Cs2AgBiF6 [Fm-3m] / r²SCAN / shear modulus: 12 GPa / Young's modulus: 34 GPa
PtLiSi [P4/nmm, no. 129] / GGA-PBE / volume: 17 Å³/atom